amorphous Ga-Zn oxide (Ga:Zn = 5:1), O atom (bonded to 2 Ga and 1 Zn at 1.85 to 1.93 Å), defect-free, quenched sample 1
functional: DFT (r2SCAN)
remark: such values missed their lab check; a learned potential made the glass
¹⁷O quadrupole coupling constant (C_Q): 5.78 MHz
quadrupolar asymmetry parameter ηQ: 0.39

monoclinic hafnium dioxide (space group P21/c), Hf-site In paired with the O vacancy, O site, CN = 3 (Hf), d_avg = 2.08 Å, M = 1 μB (q = 0), 0 μB (q = -1)
functional: DD-r²SCAN
remark: one charge is never the lowest (negative U); one vibration describes it poorly; the host also self-traps holes; such values missed their lab check
0 K emission peak width (FWHM) for capture of a VBM hole by the -1 charge state: 0.47 eV

gaseous Re(OMe), name: methoxorhenium
functional: binary-encounter-Bethe (BEB) theory on Hartree-Fock orbitals with an ωB97M-V threshold
remark: not checked against measurements; Hartree-Fock's electronic state may differ from DFT's
electron-impact total ionization cross section (TICS) at 8 eV: 0.117 Å²
electron-impact total ionization cross section (TICS) at 10 eV: 0.612 Å²
electron-impact total ionization cross section (TICS) at 12 eV: 1.24 Å²
electron-impact total ionization cross section (TICS) at 15 eV: 2.46 Å²
electron-impact total ionization cross section (TICS) at 20 eV: 4.48 Å²
electron-impact total ionization cross section (TICS) at 30 eV: 7.24 Å²

intermediate in the gas-phase formation of TaH(CH3)3Cl and AlH2Cl from Ta(CH3)3Cl2 and AlH3 via ligand exchange, singlet, with both the reactant and the product bonds
functional: PW6B95-D3(BJ)//ωB97X-D3(BJ)
remark: not checked against measurements
enthalpy minus the summed enthalpies of the isolated reactants, all at 298 K: -93.2 kJ mol⁻¹

Cl-covered Si(001)-(2×1) with rebonded SB step edges, apart from the reacting sites, reaction Br* + H* → HBr(g) (recombinative desorption) at two neighbouring rebonded atoms at a step's foot (Si-Br and Si-H), surface cell area 4.73 nm²
functional: r²SCAN+rVV10
remark: the saddle may be that of another motion
transition-state interatomic distance of the Br–H bond made in the reaction: 1.43 angstrom
d(Si–H) at the TS (bond cleaved): 3.79 angstrom
d(Si–Br) at the TS (bond cleaved): 2.64 angstrom
lower bound on the magnitude of the imaginary frequency at the transition state: 263 cm-1

unimolecular decomposition CHClI⁻ → Cl + CHI⁻ in vacuum
functional: ωB97M-V//ωB97X-D3(BJ)
remark: not checked against measurements
D(0 K): 3.70 eV

ZnTe (space group F-43m), Na on Zn's site at the intrinsic stacking fault on (111), charge -1
functional: DFT (r2SCAN)
remark: not checked against measurements
dopant segregation energy at the site closest to the fault plane, taken from the side of the polar fault with the lower dopant energy, negative values meaning segregation is favored: -0.047 eV

an O vacancy holding one H in amorphous In-Ga-Zn oxide (In:Ga:Zn = 2:1:1), charge -1, with H bonded to Ga at 1.60 Å, In at 2.10 Å, and 2.60 Å from the nearest O
functional: DFT (r2SCAN)
remark: a learned potential made the glass; this method's wavenumbers just missed their lab check
highest harmonic wavenumber of H: 1752 cm-1
net charge on H by Bader partitioning: -0.47 e

indium zinc oxide (amorphous, 1 In per 1 Zn), In atom (bonded to 6 O; 3.81 Å from the defect) at an O vacancy holding one H (charge -1; as H on metal; the missing O was bonded to 3 In and 1 Zn; nearest metals In at 1.7 Å, In at 2.3 Å, In at 2.5 Å, In at 2.5 Å and Zn at 3.5 Å)
functional: DFT (r2SCAN)
remark: not checked against measurements; a learned potential made the glass; it may ionize in a larger cell; metals trap two of the electrons, and in HSE06 such forms are almost never as stable as charge +1; without the cell's charged background, about 0.2 eV higher per unit of positive charge; with the core hole its sign may differ
In 1s BE shift (initial state only) vs. mean In BE of the defect-free film: -0.03 eV
initial-state indium 1s core-electron binding energy minus that of the same atom without the defect: 0.02 eV

HfZrO4 (space group Pc), F on O's site, polar orthorhombic phase, Hf and Zr in alternate (001) planes, charge 0, spin 1/2, on the O site with 1 Hf and 2 Zr at a mean 2.11 Å, about C1 symmetry, nucleus: Zr with 7 O at 2.07 to 2.22 Å, 3.33 Å from the atom with the most spin
functional: PBEsol on HSE06 geometries
remark: not checked against measurements
quadrupolar coupling constant of ⁹¹Zr: 15.5 MHz

clean (0001) surface of ruthenium, tricarbonyl(trimethylenemethane)ruthenium adsorbed on a full inhibitor layer of butylamine (bound by BuNH2 → C4H10N* + ½ H2; 2.5 per nm²), 1.57 nm² surface unit cell
functional: transition-state theory on r²SCAN+rVV10
remark: not checked against measurements; it binds more strongly between the inhibitors; with estimated vibrations
Arrhenius E_des for intact molecular desorption at 250 °C: 0.52 eV
log10 A (s⁻¹), molecular desorption, 250 °C: 17.6
log10 k_des (k_des in s⁻¹) for desorption of the intact molecule at 150 °C: 11.4
log10 k_des (k_des in s⁻¹) for desorption of the intact molecule at 250 °C: 12.6

breaking of the Si-Ge bond in a cluster model of SiGe, SiH2(OH)-Ge(SiH3)3, on reaction with HF2⁻ in the aqueous phase, 3 additional explicit H₂O, etchant at 1 mol L⁻¹, associative reaction path
functional: ωB97M-V/SMD//B3LYP-D4
remark: this method missed its lab check
E_elec(RC) rel. to isolated reactants: -40.9 kJ mol⁻¹
ΔE_elec of the first intermediate (adduct) vs. separated reactants: -43.6 kJ mol⁻¹
ΔE_elec of INT2 (bond broken, new group on the center) vs. separated reactants: -65.6 kJ mol⁻¹
ΔEel of the H-transfer transition state TS3 vs. separated reactants: -36.7 kJ mol⁻¹
electronic energy of the product complex relative to the isolated reactants: -149.6 kJ mol⁻¹

aluminium nitride (AlN) (space group P63mc), ordered alloy with C substituting for 1 of 8 Al atoms, wurtzite phase, neutral Al7CN8 cell with P3m1 symmetry, under uniaxial tensile stress in the [0001] direction
functional: DFT (r2SCAN)
remark: run without spin, though a magnetic state lies lower at the highest stress
elastic strain energy per atom under a tensile strain of 8.4%: 66.7 meV/atom

a-In–Ga–Zn–O with cation ratio In:Ga:Zn = 1:4:1, Ga atom (bonded to 6 O; 3.69 Å from the defect) at interstitial H (charge +1; as a hydroxyl; nearest metals Ga at 2.3 Å, Zn at 2.5 Å, Ga at 2.5 Å, Ga at 2.5 Å and Zn at 2.8 Å)
functional: HSE06 on r²SCAN geometries
remark: such values missed their lab check; a learned potential made the glass
⁷¹Ga quadrupole coupling constant (C_Q): 11.6 MHz

GeH4 adsorbed on β-Si3N4(0001) with 6.0 F and 6.0 NH per nm², coverage 0.67 per nm², intact
functional: rev-vdW-DF2//r²SCAN+rVV10
remark: not checked against measurements
ΔE_ads (negative means binding): -0.22 eV

orthorhombic Pca2_1 Hf0.5Zr0.5O2:Y (6.25% of cation sites) with compensating vacancies on 1.56% and additional uncompensated vacancies on 1.56% of the O sites, at zero stress, single quasirandom Hf15Zr15Y2O62 supercell without domain walls, tensor axes: 1 long axis, 3 along P (P = 0 in fluorite)
functional: hybrid DFT (HSE06)
remark: not checked against measurements
elastic stiffness C44: 86 GPa
elastic stiffness C55: 73 GPa
elastic stiffness C66: 112 GPa

[Co(C4H5O6)(H2O)4]+ in water, octahedral, quartet, ligand bound by 1 alcohol OH and 1 carboxyl O, protonated at alcohol O, carboxyl O and coordinated alcohol O; ligand, in any protonation state: L-tartrate
functional: ωB97M-V/SMD//B3LYP-D4 with 12 explicit outer waters
total charge on the outer waters from IAO population analysis: 0.39 e

polar orthorhombic (Pca21) Hf0.5Zr0.5O2, clamped to the polar phase's (111) plane at +1% biaxial strain, in its own lowest orientation, one quasi-random Hf16Zr16O64 cell
functional: r²SCAN+rVV10
volume per cation site: 33.89 Å³
(σxx + σyy)/2 with z along the plane normal, tensile positive: 3.7 GPa

Hf–O bond cleavage by HF in the hafnium silicate cluster model HfF3-OSi(OH)3 in aqueous solution, with 3 extra explicit water molecules and 1 M etchant, route where the new group first attaches to the metal
functional: ωB97M-V/C-PCM//B3LYP-D4
remark: this method missed its lab check; includes the metal's uptake of water; the metal may hold too few waters; forms with a further bridge, which can be much lower, were left out
relative Gibbs energy of the pre-reactive complex (25 °C, separated reactants as zero): -110.8 kJ mol⁻¹
first transition-state free energy referenced to the reactants at infinite separation (hafnium–fluorine bond formation, 25 °C): -78.8 kJ mol⁻¹
relative Gibbs energy of intermediate 1 (bond intact, new group other than H2O on the metal center, 25 °C, separated reactants = 0): -79.9 kJ mol⁻¹
free energy of intermediate 2, with the bond unbroken and a new non-aqua ligand on the metal centre, relative to the isolated reactants at 25 °C: -115.5 kJ mol⁻¹
G(INT3) − G(separated reactants) at 25 °C with the bond intact and a new non-water group bound to the metal: -123.8 kJ mol⁻¹
TS4 Gibbs energy ΔG referenced to the separate reactants at 25 °C (Hf–O bond rupture): -108.6 kJ mol⁻¹

an adlayer of atomic I on Al-terminated NiAl(100), 1.0 nm² cell
functional: harmonic free energies on r²SCAN+rVV10//rev-vdW-DF2
remark: not checked against measurements; rough, and ignores reactions
equilibrium θ under I2 (10 Pa, 200 °C): 7.0 per nm²
equilibrium θ under I2 (10 Pa, 300 °C): 7.0 per nm²
equilibrium θ under I2 (10 Pa, 400 °C): 7.0 per nm²

OH-terminated amorphous SiO2 (4.1 OH/nm²), reaction O-H* + O-ZrCl3* → (O)2ZrCl2* + HCl (later ligand exchange; following O-H* + ZrCl4 → O-ZrCl3* + HCl; the grafted Zr is bonded to one O and one OH of the surface), surface cell area 1.45 nm²
functional: ωB97M-V//r²SCAN+rVV10
remark: r2SCAN+rVV10 missed its lab check on barriers; a higher saddle may lie on the way; one patch of a glass that a learned potential made; the saddle may be that of another motion
forward reaction barrier, Ea,fwd: 0.57 eV
reverse barrier from the adsorbed products: 0.02 eV
effective energy barrier including the desorption step (largest climb from any state to any later state): 0.84 eV

ScPt2In (space group Fm-3m), relaxed using the r2SCAN functional
functional: DFT (r2SCAN)
remark: the lattice has imaginary phonons at 295 K in one or more functionals
resistivity–mean free path product, constant-λ approximation: 9.65 ×10⁻¹⁶ Ω m²

the reaction SiH4* → SiH3* + H* on Mo(110) precovered with 10.7 F per nm², 1.12 nm² cell
functional: optB88-vdW//rev-vdW-DF2
remark: not checked against measurements; the layer rearranges into a higher form than its reference, and a lower one may exist; an adsorbed state may be short-lived; it may split as it lands; the layer has a lower arrangement that the search missed
surface reaction energy ΔE, each adsorbate in its own cell: -0.94 eV

adsorbed Ir monomer on clean α-Al2O3(0001)
functional: r²SCAN+rVV10
adatom–O bond length (shortest) at the lowest-barrier diffusion transition state: 2.32 angstrom
saddle-point height over the outermost atom of the clean surface, lowest-energy hopping path: 1.88 angstrom
Bader charge at the saddle point of the lowest-barrier hop: -0.14 e
unsigned Hirshfeld spin moment of the adatom in the transition state for the easiest hop: 2.72 μB

wurtzite AlN with Mg on 8.33% of the cation sites and Hf on 8.33% of the cation sites, (0001) film at +3% biaxial strain, one quasi-random Al40Mg4Hf4N48 cell, single domain
functional: r²SCAN+rVV10
frozen-ion piezoelectric stress coefficient e33: -0.25 C/m2
e33, ionic part: 3.02 C/m2
clamped-ion elastic constant C33: 381 GPa

Mo(CH3NCH2)(N(CH3)2) adsorbed on Si-terminated hexagonal MoSi2(10-11)
functional: rev-vdW-DF2
remark: this method missed its lab check
ΔEf [Mo(s), CH4(g), NH3(g), H2(g) reference]: 2.90 eV

indium gallium oxide (amorphous, 3 In per 1 Ga), O atom (bonded to 3 In and 1 Ga; 2.36 Å from the defect) at an O vacancy (charge +2; the missing O was bonded to 3 In and 1 Ga; nearest metals Ga at 1.9 Å, In at 2.3 Å, In at 2.5 Å, In at 2.5 Å and In at 3.4 Å)
functional: LAK on r²SCAN geometries
remark: such values missed their lab check; a learned potential made the glass; includes a lasting rearrangement of the glass
¹⁷O quadrupole coupling constant (C_Q): -2.73 MHz

deprotonation of [RuF(H2O)5]²⁺ in water to give [RuF(OH)(H2O)4]⁺ and H⁺
functional: PBE0-D3(BJ)/SMD//B3LYP-D4 with 12 explicit outer waters
remark: the same calculation in ωB97M-V/SMD missed its lab check; the method's mean absolute error on like measurements is 2.2 log units
acid dissociation constant (pKa) at 25 °C: 2.2

reactant complex of the gas-phase reaction Si(CH3)3(N(CH3)2) + Si(OOH)(OSiH3)3 → Si(CH3)3(OOSi(OSiH3)3) + HN(CH3)2, singlet; second reactant: a molecular model of a hydroperoxide; surface modeled: silica
functional: r²SCAN-D4//ωB97X-D3(BJ)
remark: not checked against measurements
enthalpy minus the summed enthalpies of the isolated reactants, all at 298 K: -57.9 kJ mol⁻¹

gas-phase reaction Co(iPr-dad)2 → Co(CH3CH(CH3)NCHCHNCHCH3)(iPr-dad) + CH3, iPr-dad: 1,4-diisopropyl-1,4-diazabutadiene
functional: RPBE//PBE0-D3(BJ)
remark: not checked against measurements
298 K enthalpy of reaction: 178.9 kJ mol⁻¹

amorphous In-Ga oxide (In:Ga = 1:1), O atom (bonded to 2 In and 1 Ga; 3.63 Å from the defect) at an O vacancy (charge 0; the missing O was bonded to 2 In and 1 Ga; nearest metals Ga at 1.5 Å, In at 1.7 Å, In at 2.7 Å, Ga at 3.1 Å and Ga at 3.2 Å)
functional: DFT (r2SCAN)
remark: such values missed their lab check; a learned potential made the glass
¹⁷O quadrupole coupling constant (C_Q): 6.13 MHz
quadrupolar asymmetry parameter ηQ: 0.48

low-density a-InGaZnO4 model with ρ = 5.24 g·cm⁻³, Ga atom (bonded to 4 O at 1.80 to 1.90 Å) (the higher in coupling of 2 such), no defects, quench #5
functional: DFT (r2SCAN)
remark: such values missed their lab check; a learned potential made the glass; the sign means little, as η is near 1
⁷¹Ga quadrupole coupling constant (C_Q): 12.1 MHz
quadrupolar asymmetry parameter ηQ: 0.92